First-principles data

We ran r2SCAN and r2SCAN+rVV10 on GaAlP2S8 in P222 (remark: signs depend on the cell's orientation) and found that its electrons' part of the Pockels coefficient (r52) is 0.18 pm/V, its electrons' part of the Pockels coefficient (r41) is 0.17 pm/V and its electrons' part of the Pockels coefficient (r63) is 0.15 pm/V. We ran r2SCAN and r2SCAN+rVV10 on MgTe in F-43m (remark: signs depend on the cell's orientation) and found that its electrons' part of the Pockels coefficient (r41) is -1.69 pm/V. When Cu3TaTe3S in R3m is calculated with r2SCAN and r2SCAN+rVV10 (remark: signs depend on the cell's orientation), the electrons' part of the Pockels coefficient (r22) is -1.81 pm/V, the electrons' part of the Pockels coefficient (r33) is 0.66 pm/V, the electrons' part of the Pockels coefficient (r51) is -0.25 pm/V and the electrons' part of the Pockels coefficient (r13) is -0.23 pm/V. We ran DFT-r2SCAN on CaBi₂ZrO₆ in R3 (remark: signs depend on the cell's orientation) and found that its electrons' part of the Pockels coefficient (r33) is -1.06 pm/V, its electrons' part of the Pockels coefficient (r13) is -0.99 pm/V, its electrons' part of the Pockels coefficient (r51) is -1.05 pm/V, its electrons' part of the Pockels coefficient (r22) is -0.26 pm/V, its electrons' part of the Pockels coefficient (r41) is 0.00 pm/V and its electrons' part of the Pockels coefficient (r11) is -0.40 pm/V.